{"compound": "Cs3Pu2Br7", "space_group": "No. 65", "method": "r²SCAN+rVV10", "site moments (Pu) [μB]": 5.41}
{"compound": "Ca2UHfN4", "space_group": "No. 10", "method": "r²SCAN", "site moments (U) [μB]": 1.29}
{"compound": "Cs2KCu2Br6", "space_group": "C2/m", "method": "r²SCAN+rVV10", "site moments (Cu) [μB]": 0.30}
{"compound": "Gd3Am2O10", "space_group": "No. 12", "method": "r²SCAN", "site moments (Am) [μB]": 4.04}
{"compound": "Co2NbSn", "space_group": "Fm-3m", "method": "r²SCAN", "site moments (Co) [μB]": 1.44, "site moments (Nb) [μB]": 0.21}
{"compound": "Na4Mn3TiSe8", "space_group": "No. 166", "method": "r²SCAN", "site moments (Mn) [μB]": 4.11, "site moments (Ti) [μB]": 0.36}
{"compound": "Ti3Pd2Al3", "space_group": "No. 71", "method": "r²SCAN", "site moments (Pd) [μB]": 0.06}
{"compound": "inverse Heusler Fe2MnGa", "method": "r²SCAN", "site moments (Mn) [μB]": 3.33, "site moments (Ga) [μB]": -0.11}
{"compound": "Ce3Pu2O9", "space_group": "No. 119", "method": "r²SCAN", "site moments (Pu) [μB]": 3.95}
{"compound": "TiCo3Ir2Al2", "space_group": "P-4m2", "method": "r²SCAN", "site moments (Ti) [μB]": -0.20, "site moments (Ir) [μB]": 0.20}
{"compound": "ordered Sc3In0.5Ga0.5", "space_group": "No. 123", "method": "r²SCAN", "site moments (In) [μB]": -0.07, "site moments (Ga) [μB]": -0.09}
{"compound": "CaMg14Co", "space_group": "No. 187", "method": "r²SCAN", "site moments (Co) [μB]": 1.93}